Calculations on the band of the rock of CH3 bonded to C (mixed with the twist of CH2 bonded to C and Zn; 2 modes per cell) at the reacting site after the step Hf-O-H* + ZnEt2 → Hf-O-ZnEt* + C2H6 (earlier: HfCl4 binds at O-H and loses Cl as HCl, then H2O replaces the grafted group's Cl with OH, releasing HCl (three times)) on hydroxylated (101) face of α-cristobalite SiO$_{2}$ with 4.9 OH nm⁻² present as single silanols (1.6 nm² surface cell) with DFT (PBEsol) (remark: not checked against measurements; another conformer than in r2SCAN+rVV10; the product may have lower forms; rough, from few k-points) yield an IR intensity per cell summed over both in-plane directions of 180 km/mol.